First-principles data

Al₃Ir₃Si₄ (space group #229)
functional: DFT (PBE)
net magnetic moment μ: 0.00 Bohr magnetons per atom

CuSi₂P₃ (space group #44)
functional: DFT (PBE)
net magnetic moment μ: 0.00 Bohr magnetons per atom

PbLi₂Na₂O₄ (space group #63)
functional: DFT (r2SCAN)
net magnetic moment μ: 0.00 Bohr magnetons per atom

ReRb₂Br₆ (space group #225)
functional: r2SCAN+rVV10
net magnetic moment μ: 0.00 Bohr magnetons per atom

La₂SrF₈ (space group #123)
functional: r2SCANh
net magnetic moment μ: 0.00 Bohr magnetons per atom

Cr₅Li₄O₁₀ (space group #166)
functional: DFT (r2SCAN)
remark: the magnetic order is undecided
net magnetic moment μ: 0.42 Bohr magnetons per atom

IrMn₆Ge (space group #225)
functional: DFT (r2SCAN)
remark: the magnetic order is undecided
net magnetic moment μ: 0.84 Bohr magnetons per atom

YFeB (space group P4/nmm)
functional: r2SCAN+rVV10
remark: the magnetic order is undecided
net magnetic moment μ: 0.54 Bohr magnetons per atom

K3Ru2O8 (space group R-3m)
functional: DFT (r2SCAN)
remark: the magnetic order is undecided
net magnetic moment μ: 0.23 Bohr magnetons per atom

AlCoNa₂O₄ (space group #12)
functional: r2SCAN+U
net magnetic moment μ: 0.00 Bohr magnetons per atom

LiV4O8 (space group Pm)
functional: r2SCAN+U
net magnetic moment μ: 0.38 Bohr magnetons per atom

FeBaO₂F (space group #20)
functional: DFT (PBE)
net magnetic moment μ: 0.00 Bohr magnetons per atom